First-principles data

[TM] SnZr₂HfO₈ in P-42m: E_mix (ref. Zr₃SnO₈ and Hf₃SnO₈, both P-43m) = 0.611 meV/atom